Simulation summary

compound, system, functional, remark, result
otherwise H-passivated Si(110) surface, "reaction SiH3* + H* → SiH2* + H2(g) (elimination from an adsorbed fragment; the group's H leaves with the other site's H) at two bonded surface atoms (Ge-SiH3 and Ge-H), 1.25 nm² cell", RPBE//r2SCAN+rVV10, not checked against measurements; the path's product lies well above the lowest, reaction energy including product desorption 1.60 eV; energy change of reaction up to the adsorbed products 1.63 eV; desorption energy of the gaseous product -0.02 eV
decomposition of surface-bound CH₂CHCHCHCHCHCC to surface-bound CHCHCHCHCHCHCC and hydrogen adatom on Cu(111), -, rev-vdW-DF2, not checked against measurements, energy of reaction with all species adsorbed separately 0.61 eV
surface reaction Al(CH₃CH(CH₂)CH₃)2Cl(ads) → Al(CH₃CH(CH₂)CH₃)Cl(ads) + CH₃CH(CH₂)CH₃(ads) on NiAl(110) with mixed Al/Ni termination, -, r2SCAN+rVV10//rev-vdW-DF2, this method puts whole depositions too far uphill, energy of reaction with all species adsorbed separately -0.02 eV
decomposition of surface-bound AlH₂F to surface-bound AlHF and hydrogen adatom on Ru(0001), -, optB88-vdW//rev-vdW-DF2, this method puts whole depositions too far uphill, energy of reaction with all species adsorbed separately -0.02 eV
the reaction Rh(MeCp)* + H* → Rh* + MeCpH* on Rh(211), MeCpH: 1-methylcyclopentadiene, RPBE//rev-vdW-DF2, this method puts whole depositions too far uphill, energy of reaction with all species adsorbed separately 0.30 eV
non-crystalline SiO₂ with 4.1 surface OH groups per square nanometer, "reaction O-[C3H9Si]* + Ru(EtCp)2 → O-Ru(EtCp)* + [C3H9Si]EtCp (Ru(EtCp)2 = bis(ethylcyclopentadienyl)ruthenium) at a full inhibitor layer of (dimethylamino)trimethylsilane (bound by SiMe3(NMe2) + H* → SiC3H9* + C2H7N; 2.8 per nm²), less one molecule per cell,, 1.45 nm² cell", rev-vdW-DF2//r2SCAN+rVV10, not checked against measurements; one patch of a glass that a learned potential made; the separated products may be too high; the slab has a lower form, "ΔE, separated reactants → separated products 3.70 eV"
the reaction CH3CHCH2* → CH2CHCH2* + H* on Ir(211), -, RPBE//rev-vdW-DF2, not checked against measurements, energy of reaction with all species adsorbed separately -0.71 eV
otherwise H-covered Si(001)-2×1, "reaction SnCl4(g) → SnCl3* + Cl* (dissociative adsorption) at neighbouring atoms of two dimers in one row (bare Si and bare Si), 2.36 nm² cell", RPBE//r2SCAN+rVV10, not checked against measurements, "overall reaction energy, from the separated reactants to the product -2.42 eV"
decomposition of surface-bound SiCH₃ to surface-bound CH₃ and silicon adatom on Mo(110), -, rev-vdW-DF2, not checked against measurements, energy of reaction with all species adsorbed separately -0.04 eV
the reaction WBr5* + AlH3* → AlH3Br* + WBr4* on W(110), -, rev-vdW-DF2, this method puts whole depositions too far uphill, energy of reaction with all species adsorbed separately -0.88 eV
bare amorphous HfO2, "reaction [C2H6N]* + HfCl4 → Cl* + [C2H6N]HfCl3* at a full inhibitor layer of (dimethylamino)trimethylsilane (bound by SiMe3(NMe2) → SiC3H9* + C2H6N*; 0.8 per nm²), 1.19 nm² cell", ωB97M-V//r2SCAN+rVV10, not checked against measurements; in the adsorbed product the ligand only bridges to the surface; one patch of a glass that a learned potential made; other bonds change too, energy change of reaction from isolated reactants to adsorbed products -4.05 eV
Al(C₂H₅)Br* → AlBr* + C₂H₅* step on the Al-terminated (110) facet of γ-TiAl, -, RPBE//rev-vdW-DF2, this method puts whole depositions too far uphill, energy of reaction with all species adsorbed separately 0.27 eV
reaction Mo((CH3)3CN)2(N(CH3)2)N* + H* → Mo((CH3)3CN)2N* + HN(CH3)2* on Mo/N-terminated β-Mo2N(001), -, rev-vdW-DF2, this method puts whole depositions too far uphill; the program warned about an electronic state, energy of reaction with all species adsorbed separately 0.47 eV
the reaction RuH2* → RuH* + H* on Al-terminated RuAl(100), -, r2SCAN+rVV10//rev-vdW-DF2, this method puts whole depositions too far uphill, energy of reaction with all species adsorbed separately 1.01 eV
non-crystalline Si₃N₄ with 4.3 surface NH₂ and 4.3 surface NH per square nanometer, "reaction Mo(cht)(CO)3 → Mo(cht)(CO)2* + CO (Mo(cht)(CO)3 = tricarbonyl(cycloheptatriene)molybdenum), 1.16 nm² cell", r2SCAN+rVV10, not checked against measurements; its edge-sharing tetrahedra may be unusually reactive; one patch of a glass that a learned potential made; the slab has a lower form, "energy change of reaction from isolated reactants to adsorbed products 0.01 eV; ΔE, separated reactants → separated products 0.19 eV; desorption energy of the gaseous by-product 0.18 eV"
the reaction CH2NCH2* → CH2NCH* + H* on Al/Co-terminated CoAl(110), -, r2SCAN+rVV10//rev-vdW-DF2, not checked against measurements; the slab's lower magnetic state isn't used, energy of reaction with all species adsorbed separately -0.33 eV
Cp(ads) + O(ads) → cyclo[CCHCHCHCH](ads) + OH(ads) on the Co(0001) surface, -, RPBE//rev-vdW-DF2, not checked against measurements, energy of reaction with all species adsorbed separately 0.93 eV
amorphous RuO₂ film on Ru(0001) bearing 3.8 OH/nm² (model of the native oxide on Ru), "reaction O-H* + Ru(tmm)(CO)3 → O-Ru(CO)3(tmm·H)* (Ru(tmm)(CO)3 = tricarbonyl(trimethylenemethane)ruthenium) at a full inhibitor layer of butanethiol (bound by BuSH + OH* → C4H9S* + H2O; 3.8 per nm²), less one molecule per cell,, 1.57 nm² cell", r2SCAN+rVV10, not checked against measurements; its electronic state is in doubt; one patch of a glass that a learned potential made; the reference layer relaxed to a lower form, energy change of reaction from isolated reactants to adsorbed products 0.85 eV
I scission step SiIOC(CH₃)(CHC(CH₃)(O))* → SiOC(CH₃)(CHC(CH₃)(O))* + I* on the Si termination of CoSi₂(111), -, RPBE//rev-vdW-DF2, not checked against measurements, energy of reaction with all species adsorbed separately -0.59 eV
bare Al(111), "reaction MoO2Cl2 → MoOCl2* + O* (dissociative adsorption), 1.10 nm² cell", rev-vdW-DF2//r2SCAN+rVV10, not checked against measurements; other bonds change too, "overall reaction energy, from the separated reactants to the product -4.04 eV"
elementary step CH₃F* → CH₃* + F* on the Ru/Si-terminated (110) surface of RuSi in the CsCl structure type, -, r2SCAN+rVV10//rev-vdW-DF2, not checked against measurements, energy of reaction with all species adsorbed separately -1.07 eV
the reaction TiBr2* + H* → TiBr* + HBr* on Si-terminated C54-TiSi2(111), -, rev-vdW-DF2, this method puts whole depositions too far uphill, energy of reaction with all species adsorbed separately 1.35 eV
"Ti(HI)(NH)I(a) → Ti(NH)I(a) + HI(a), TiN(100), N/Ti termination", -, optB88-vdW//rev-vdW-DF2, this method puts whole depositions too far uphill, energy of reaction with all species adsorbed separately 0.28 eV
"surface reaction CH₃CHCH_ads → CH₃CCH_ads + H_ads on IrAl(110), Al/Ir termination", -, optB88-vdW//rev-vdW-DF2, not checked against measurements, energy of reaction with all species adsorbed separately -0.57 eV
surface decomposition of SiClI₃* to SiClI₂* + I* on the Si termination of Mo₃Si(110), -, optB88-vdW//rev-vdW-DF2, not checked against measurements, energy of reaction with all species adsorbed separately -0.56 eV
H-terminated Ge(001)-(2×1) except at the reaction site, "reaction GeH3* → GeH* + H2(g) (elimination from an adsorbed fragment; the group's H leaves with one of its own H atoms) at the two atoms of one dimer (Ge-GeH3 and Ge-H), 2.56 nm² cell", rev-vdW-DF2//r2SCAN+rVV10, not checked against measurements; the surface rearranged as it relaxed, reaction energy including product desorption 1.04 eV; energy change of reaction up to the adsorbed products 1.11 eV; desorption energy of the gaseous product -0.07 eV
the reaction Si3H8* → SiH3SiHSiH3* + H* on Si-terminated NbSi2(10-12), -, r2SCAN+rVV10//rev-vdW-DF2, not checked against measurements, energy of reaction with all species adsorbed separately -0.85 eV
the reaction CNH* → NH* + C* on Si-terminated IrSi(011) (axes b < a < c), -, RPBE//rev-vdW-DF2, not checked against measurements, energy of reaction with all species adsorbed separately 1.78 eV
surface decomposition of SiH₂I* to SiHI* + H* on the Si termination of NiSi₂(111), -, r2SCAN+rVV10//rev-vdW-DF2, not checked against measurements, energy of reaction with all species adsorbed separately 0.04 eV